DFT results

formula; case; theory; remark; attacked-Nb Bader charge [e]; QTAIM charge of the leaving O atom [e]; net atomic charge of the molecule's S from Bader analysis [e]; Bader charge of the transferred hydrogen [e]
vitreous Nb₂O₅; reaction Nb-O + H2S → Nb-SH + H-O of one molecule with one Nb-O bond, before reaction, molecule next to a 1.94 Å scissile bond chosen as representative, where the attacked niobium has 7 O ligands and the leaving oxygen binds 2 Nb at 166° to the bond; r2SCAN+rVV10; a learned potential made the glass; 2.78; -1.09; 0.09; 0.00